We ran DFT (PBEsol) on Ga substituting for Zn (site 1 of 2) in Cd3ZnS4 [P3m1] (1 in 6) and found that its ΔE_sub is 1.09 eV.
We ran DFT (PBEsol) on AlNbC [P4/nmm, #129] (remark: doubtful: the cell is unstable against strain in DFT) and found that its elastic modulus C11 is 306.5 GPa, its elastic modulus C12 is 215.0 GPa, its elastic modulus C13 is 99.13 GPa, its elastic modulus C33 is 157.0 GPa and its elastic modulus C44 is -16.19 GPa.
We ran DFT (r2SCAN) on a neutral F-site vacancy (VF) in NiCdCs₂F₆ [Fm-3m, #225] (simulation box of 30 atoms) (remark: not the ground state) and found that its total spin moment per cell is 5 Bohr magnetons and its highest spin moment of any atom is 1.758 Bohr magnetons.
We ran DFT (PBEsol) on F substituting for B in Co2B [I4/mcm] (1 in 8) and found that its ΔE_sub is 2.68 eV.